At the PBEsol level, MgCd4S2Se3 (Imm2) (+3% biaxial strain in the (001) plane, other dimensions held) (remark: doubtful) shows a mean electronic relative permittivity of 6.766 and a long-wavelength refractive index (mean over directions) of 2.601.
At the AM05 level, NaK₂RbBr₄ (P2/m) shows a mean electronic relative permittivity of 2.601 and a long-wavelength refractive index (mean over directions) of 1.613.
At the PBEsol level, TiSi₄C₅ (I4̄m2) (remark: doubtful) shows a mean electronic relative permittivity of 9.241, a mean lattice thermal conductivity at 300 K of 108.9 W/(m K), a lattice thermal conductivity across the c axis at 300 K of 140.4 W/(m K), a mean lattice thermal conductivity at 300 K with a single isotope of each element of 121.2 W/(m K) and a long-wavelength refractive index (mean over directions) of 3.040.
According to PBEsol, Bi₃InSb₄O₁₂ (P1) has a mean electronic relative permittivity of 5.670 and a long-wavelength refractive index (mean over directions) of 2.381.
According to PBEsol, Mg₃TeS₂ (Cmc2₁) has a mean electronic relative permittivity of 4.796, a mean lattice thermal conductivity at 300 K of 6.036 W/(m K), a mean lattice thermal conductivity at 300 K with a single isotope of each element of 6.215 W/(m K) and a long-wavelength refractive index (mean over directions) of 2.190.
According to r²SCAN+D3(BJ)-ATM, Zn₃CaSeTe₃ (R3m) has a mean electronic relative permittivity of 6.540 and a long-wavelength refractive index (mean over directions) of 2.557.
According to PBEsol, AcLaLi₄K₂As₄ (C2/m) ((001) biaxial strain, ε_∥ = +1%, ε_⊥ = 0) (remark: doubtful) has a mean electronic relative permittivity of 9.346 and a long-wavelength refractive index (mean over directions) of 3.057.
At the r²SCAN+D3(BJ) level, Ga2IBr (C2/m) (remark: doubtful) shows a mean electronic relative permittivity of 7.107 and a long-wavelength refractive index (mean over directions) of 2.666.